- Fe2Co3Ni3 (P-4m2), +1.5% biaxial strain in the (001) plane: DFT (PBEsol) density of states within about 0.2 eV of the Fermi energy 0.749 states/eV per atom, spin polarization ratio near the Fermi energy -49.86 %, highest spin moment of any atom 2.706 μ_B, E(ε) − E(0) 3.571 meV/atom, average of the two in-plane principal stresses (tension taken as positive) 3.638 GPa
- hexagonal La1 Zn5 (P6/mmm), (0001)-plane biaxial strain: -2.4%: DFT (PBEsol) lattice constant a 5.225 Å, lattice constant c 4.267 Å, D_calc 7.667 g/cm^3, mean nearest-neighbour distance 2.680 Å, shortest center-to-vertex distance in the Zn coordination polyhedron 2.612 Å, d_max from Zn to its first coordination shell 2.613 Å [measured: unstrained La1 Zn5 (CaCu5 type, P6/mmm): a = 5.427, c = 4.225 Å]
- monoclinic ordered Cd₀.₇₅Hg₀.₂₅Te (Pm): PBE+D4 formation energy -0.29 eV/atom
- orthorhombic Ca1 Cd2 O4 Zn1 (Amm2): PW91 harmonic average of the effective mass of holes over crystal directions 0.462 m_0
- L12 Fe3Ga (Pm-3m), spins ferromagnetic: vdW-DF2 net magnetization 1.73 μB/atom
- NbN (Fm-3m): DFT (PBE) formation energy -1.04 eV/atom [measured: NbN (phase not stated): formation enthalpy = -59 kcal/mol, or -1.28 eV/atom (298 K)]
- hexagonal N8 Si3 Zr3 (P6̄): PET-OMAD-S (machine-learned potential) mean atomic volume 13.5 A^3/atom
- orthorhombic As1 Ga4 P2 Sb1 (Pmm2), (100)-plane biaxial strain: -2%: DFT (PBE) CBM effective mass 0.05 m_0
- L12 Fe₃Pt: EAM (force field) incompressibility 159 GPa
- monoclinic C1 N1 Th1 (C2/m): MACE-MPA-0 (machine-learned potential) (remark: doubtful) formation energy -1.04 eV/atom
- orthorhombic Cr1 O9 Ru2 Sr3 (Cmcm): DFT (r2SCAN) net magnetization 0.00 μB/atom
- AsI3 (R-3), at 0.5 GPa: DFT (r2SCAN) computed bandgap energy 2.25 eV [measured: AsI3 (R-3) at ambient pressure: band gap = 2.08 eV (293 K, indirect, optical absorption)]
- tetragonal Hf1 O8 Si2 Sn1 (I4̄m2): MACE-MPA-0 (machine-learned potential) (remark: without LO-TO splitting) highest-frequency Γ mode without LO–TO splitting 963 cm^-1
- hexagonal C2 Si1 Ti1 (P6₃mc), (0001)-plane biaxial strain: +1.5%: DFT (PBEsol) computed bandgap energy 1.18 eV
- rhombohedral Bi2 Ge1 Se1 Te3 (R3m): rev-vdW-DF2 formation energy -0.23 eV/atom
- cubic palladium diselenide, (110)-plane biaxial strain: -1.5%: DFT (PBEsol) density of states within about 0.4 eV of the Fermi energy 0.575 states/eV per atom, E(ε) − E(0) 3.363 meV/atom, average of the two in-plane principal stresses (tension taken as positive) -1.817 GPa